{"compound": "rhombohedral AlMo2C(11-20) surface", "space_group": "R3m", "system": "6.0 Å film", "method": "HISS", "near-Fermi-level density of states (DOS, window half-width ≈ 0.2 eV) [states/eV per atom]": 0.527}